Simulation summary

[DFT-r2SCAN] substitutional Cu (on Si sites) at the Σ9 (221)[11̄0] symmetric tilt grain boundary of cubic fluorite CoSi₂, A = 1.27 nm² per solute (remark: not checked against measurements): segregation energy from a substitutional site in bulk CoSi2 (negative if bound) (most stable site) = -0.61 eV